First-principles data

compound & functional & remark & result \\
\hline
ScCl$_{2}$ on a ScSi(010) surface terminated by both Sc and Si atoms (indexed with c < a < b) & r2SCAN+rVV10//rev-vdW-DF2 & the same calculation in rev-vdW-DF2 missed its lab check & formation energy, ΔE$_{form}$, using solid Sc, HCl gas and H$_{2}$ gas as references -5.52 eV \\
SiCl adsorbed on Ru/Si-terminated CsCl-type RuSi(110) & rev-vdW-DF2 & this method missed its lab check & formation energy w.r.t. SiH$_{4}$(g) + HCl(g) + H$_{2}$(g) -1.56 eV \\